First-principles data

According to HSE06 hybrid DFT, tetragonal Rb2SrIn in P4/mmm has a bulk modulus of 6 GPa.

According to GW (G0W0@r2SCAN), tetragonal Cs2MgH4 in I4/mmm has a calculated band gap of 5.22 eV.

According to r2SCAN+SOC, Pd5Pb in R32 has a density of states within about 0.2 eV of the Fermi level of 0.638 states/eV per atom.

At the HSE12s level, rhombohedral LaLuP2 in R-3m shows a calculated band gap of 0.00 eV.

According to DFT (PBEsol), trigonal AlSiCN in P3m1 has a volume of 10.4 Å³/atom.

At the r2SCAN meta-GGA level, trigonal Cd2ZnSe2Te in P3m1 shows a calculated band gap of 1.03 eV.

At the HSE06 hybrid DFT level, trigonal GaAl3N2P2 in P3m1 shows a lowest optical phonon at the zone centre (negative if imaginary) of 82.76 cm⁻¹.

At the optB88-vdW level, orthorhombic Si2Te in Cmcm shows a density of states within about 0.2 eV of the Fermi level of 0.150 states/eV per atom.

At the r2SCAN meta-GGA level, Mg4AlNbO8 in F-43m shows a formation energy of -3.08 eV/atom.

At the DFT (PBEsol) level, tetragonal Hf2ZrNbN4 in P4mm shows a lowest optical phonon at the zone centre (negative if imaginary) of 112.0 cm⁻¹.

At the DFT (PBEsol) level, orthorhombic W2CoCu in Pmm2 (remark: without LO-TO splitting) shows a highest zone-center phonon frequency of 254 cm-1.

According to MS-B86bl, orthorhombic TiMnSn2O8 in Immm has a hole mass (harmonic mean over directions) of 1.592 m_e and a largest spin moment on one atom of 2.775 μB.

At the r2SCAN meta-GGA level, tetragonal FeCd2Ag in P4/mmm shows a net magnetic moment of 0.71 μB/atom.

At the PET-OMat-S (machine-learned potential) level, InAlGa2Sb3As in Pm (remark: without LO-TO splitting) shows a highest zone-center phonon frequency of 302 cm-1.

According to r2SCAN meta-GGA, monoclinic Ca2O2Cl3 in C2/m (uniaxial strain ε = -1% along [100]) has a density of states within about 0.2 eV of the Fermi level of 0.641 states/eV per atom.

At the HSE06 hybrid DFT level, zircon-type HfSiO4 (ε_biax = +1% in the (100) plane) shows a calculated smallest direct gap of 7.481 eV.

At the HSE06 hybrid DFT level, tetragonal BiAlO2S in P4mm shows a volume of 15.2 Å³/atom.

At the DFT-LDA level, orthorhombic LuCN2F in Cmcm (constrained to the LaCN2F lattice) shows a calculated smallest direct gap of 3.194 eV.

According to DFT (PBEsol), hexagonal YScCTe in P6_3mc has a calculated band gap of 0.00 eV.

At the MACE-MPA-0 (machine-learned potential) level, Sr3CaBi6 in C2 shows a volume of 36.1 Å³/atom.

At the DFT (PBEsol) level, tetragonal MgCdHg2Se4 in I-42m (under uniaxial strain of +1.6% in the [100] direction, other dimensions fixed) shows an energy relative to the unstrained cell of 1.358 meV/atom and a uniaxial stress, positive in tension of 0.968 GPa.

According to r2SCAN meta-GGA, Co4Pd in Immm has a calculated band gap of 0.00 eV.

According to PET-OMat-S (machine-learned potential), cubic AlB3N4 in P-43m (at 16 gigapascals) has a mean lattice thermal conductivity at 300 K of 164.3 W/(m K) and a mean lattice thermal conductivity at 300 K with a single isotope of each element of 174.0 W/(m K).

At the r2SCAN meta-GGA level, rhombohedral Mg2SSe in R-3m shows a lattice constant a of 3.768 Å, a lattice constant c of 18.47 Å, a density of 3.502 g/cm³ and a mean distance to the nearest neighbour of 2.648 Å.